{"formula": "a-Si3N4 with 4.3 NH2/nm² and 4.3 NH/nm²", "case": "HfCl4 adsorbed on a full inhibitor layer of octylphosphonic acid (bound by OctPO3H2 + NH2* → PC8H18O3* + NH3; 4.3 per nm²), less one molecule per cell,, 1.16 nm² cell, gas at 10 Pa", "xc": "transition-state theory on ωB97M-V//r2SCAN+rVV10", "remark": "not checked against measurements; one patch of a glass that a learned potential made; the reference layer relaxed to a lower form; the slab has a lower form; with estimated vibrations", "base-10 logarithm of the equilibrium fractional coverage of the intact adsorbate at 250 °C, without reactions": -9.4}
{"formula": "clean (111) facet of Pt", "case": "tetrakis(dimethylamido)hafnium adsorbed on a full inhibitor layer of butanal (bound by butanal → C4H7O* + ½ H2; 5.4 per nm²), 1.67 nm² cell, gas at 10 Pa", "xc": "transition-state theory on rev-vdW-DF2//r2SCAN+rVV10", "remark": "not checked against measurements; the reference layer relaxed to a lower form; with estimated vibrations", "base-10 logarithm of the equilibrium fractional coverage of the intact adsorbate at 250 °C, without reactions": -11.0}
{"formula": "bare W(110)", "case": "bis(diethylamino)silane adsorbed on a full inhibitor layer of butanethiol (bound by BuSH → C4H9S* + ½ H2; 6.1 per nm²), 1.48 nm² cell, gas at 10 Pa", "xc": "transition-state theory on rev-vdW-DF2//r2SCAN+rVV10", "remark": "not checked against measurements; with estimated vibrations", "base-10 logarithm of the equilibrium fractional coverage of the intact adsorbate at 250 °C, without reactions": -11.8}
{"formula": "4H-SiC(0001), with one OH on each top Si atom", "case": "tetrakis(ethylmethylamido)hafnium adsorbed, 1.80 nm² cell, gas at 10 Pa", "xc": "transition-state theory on rev-vdW-DF2//r2SCAN+rVV10", "remark": "not checked against measurements; on the hexagonally stacked one of this polytype's two terraces", "base-10 logarithm of the equilibrium fractional coverage of the intact adsorbate at 250 °C, without reactions": -10.2}
{"formula": "bare c-TaN(100) (distorted)", "case": "HfCl4 adsorbed on a full inhibitor layer of ethanol (bound by EtOH → C2H5O* + ½ H2; 7.8 per nm²), less one molecule per cell,, 1.54 nm² cell, gas at 10 Pa", "xc": "transition-state theory on rev-vdW-DF2//r2SCAN+rVV10", "remark": "not checked against measurements; its electronic state is in doubt; the adsorbed precursor has a lower state, perhaps behind a barrier; the ideal slab's distortion is peculiar to this cell; with estimated vibrations", "base-10 logarithm of the equilibrium fractional coverage of the intact adsorbate at 250 °C, without reactions": -10.3}
{"formula": "clean TiN(100)", "case": "bis(ethylcyclopentadienyl)ruthenium adsorbed on a full inhibitor layer of imidazole (bound by imidazole → C3H3N2* + ½ H2; 3.9 per nm²), 1.78 nm² cell, gas at 10 Pa", "xc": "transition-state theory on rev-vdW-DF2//r2SCAN+rVV10", "remark": "not checked against measurements; with estimated vibrations", "base-10 logarithm of the equilibrium fractional coverage of the intact adsorbate at 250 °C, without reactions": -7.3}
{"formula": "amorphous HfO2 surface bearing 6.7 OH groups per nm²", "case": "H2O adsorbed on a full inhibitor layer of butyl(dimethylamino)dimethylsilane (bound by SiMe2(nBu)(NMe2) + H* → SiC6H15* + C2H7N; 2.5 per nm²), 1.19 nm² cell, gas at 10 Pa", "xc": "transition-state theory on ωB97M-V//r2SCAN+rVV10", "remark": "r2SCAN+rVV10 missed its lab check on layers' densities and losses; one patch of a glass that a learned potential made", "base-10 logarithm of the equilibrium fractional coverage of the intact adsorbate at 250 °C, without reactions": -2.7}
{"formula": "amorphous Al2O3 surface bearing 7.2 OH groups per nm²", "case": "MoO2Cl2 adsorbed on a full inhibitor layer of octylphosphonic acid (bound by OctPO3H2 → OctPO3H2*; 4.5 per nm²), less one molecule per cell,, 1.11 nm² cell, gas at 10 Pa", "xc": "transition-state theory on HSE06-D3(BJ)//r2SCAN+rVV10", "remark": "not checked against measurements; one patch of a glass that a learned potential made; the reference layer relaxed to a lower form; the slab has a lower form; with estimated vibrations", "base-10 logarithm of the equilibrium fractional coverage of the intact adsorbate at 400 °C, without reactions": -7.0}
{"formula": "amorphous SiO2 surface bearing 4.1 OH groups per nm²", "case": "bis(cyclopentadienyl)nickel adsorbed on a full inhibitor layer of (dimethylamino)trimethylsilane (bound by SiMe3(NMe2) + H* → SiC3H9* + C2H7N; 2.8 per nm²), less one molecule per cell,, 1.45 nm² cell, gas at 10 Pa", "xc": "transition-state theory on optB88-vdW//r2SCAN+rVV10", "remark": "not checked against measurements; one patch of a glass that a learned potential made; the slab has a lower form; with estimated vibrations", "base-10 logarithm of the equilibrium fractional coverage of the intact adsorbate at 250 °C, without reactions": -4.4}
{"formula": "amorphous MoO3 with 4.1 OH per nm² (a model of molybdenum's native oxide), carrying the product of O-H* + Mo(NMe2)4 → O-Mo(NMe2)3* + HNMe2", "case": "H2 adsorbed, 1.46 nm² cell, gas at 10 Pa", "xc": "transition-state theory on optB88-vdW//r2SCAN+rVV10", "remark": "not checked against measurements; includes a rearrangement of the surface; its electronic state is in doubt; one patch of a glass that a learned potential made; the precursor's own reaction is doubtful", "base-10 logarithm of the equilibrium fractional coverage of the intact adsorbate at 250 °C, without reactions": -9.7}
{"formula": "clean (111) face of CoSi2 exposing a Si-Co-Si triple layer", "case": "MoCl5 adsorbed on a full inhibitor layer of aniline (bound by aniline → C6H6N* + H*; 3.6 per nm²), 1.10 nm² cell, gas at 10 Pa", "xc": "transition-state theory on rev-vdW-DF2//r2SCAN+rVV10", "remark": "not checked against measurements; the adsorbed precursor is ionized, so this holds only at about one per cell; with estimated vibrations", "base-10 logarithm of the equilibrium fractional coverage of the intact adsorbate at 400 °C, without reactions": -6.5}
{"formula": "W native oxide, modeled as a-WO3 with 4.1 OH/nm²", "case": "H2O adsorbed on a full inhibitor layer of butylphosphonic acid (bound by BuPO3H2 + OH* → PC4H10O3* + H2O; 1.4 per nm²), 1.46 nm² cell, gas at 10 Pa", "xc": "transition-state theory on rev-vdW-DF2//r2SCAN+rVV10", "remark": "r2SCAN+rVV10 missed its lab check on layers' densities and losses; one patch of a glass that a learned potential made", "base-10 logarithm of the equilibrium fractional coverage of the intact adsorbate at 250 °C, without reactions": -6.9}
{"formula": "clean (0001) facet of Co", "case": "bis(tert-butylimido)bis(dimethylamido)molybdenum adsorbed, 1.47 nm² cell, gas at 10 Pa", "xc": "transition-state theory on rev-vdW-DF2//r2SCAN+rVV10", "remark": "this method missed its lab check on desorption", "base-10 logarithm of the equilibrium fractional coverage of the intact adsorbate at 250 °C, without reactions": 0.0}
{"formula": "dimerized Ge(100)-(2×1) surface saturated with one H atom per dimer atom", "case": "tetrakis(dimethylamido)hafnium adsorbed, 1.28 nm² cell, gas at 10 Pa", "xc": "transition-state theory on optB88-vdW//r2SCAN+rVV10", "remark": "not checked against measurements", "base-10 logarithm of the equilibrium fractional coverage of the intact adsorbate at 250 °C, without reactions": -7.7}
{"formula": "dimerized Si(100)-(2×1) surface saturated with one Cl atom per dimer atom", "case": "MoOCl4 adsorbed, 1.18 nm² cell, gas at 10 Pa", "xc": "transition-state theory on HSE06-D3(BJ)//r2SCAN+rVV10", "remark": "not checked against measurements", "base-10 logarithm of the equilibrium fractional coverage of the intact adsorbate at 250 °C, without reactions": -8.1}
{"formula": "clean (0001) facet of Ru", "case": "tris(tert-butoxy)(hydroxy)silane adsorbed on a full inhibitor layer of aniline (bound by aniline → C6H6N* + ½ H2; 1.9 per nm²), 1.57 nm² cell, gas at 10 Pa", "xc": "transition-state theory on r2SCAN+rVV10", "remark": "not checked against measurements; with estimated vibrations", "base-10 logarithm of the equilibrium fractional coverage of the intact adsorbate at 250 °C, without reactions": -1.5}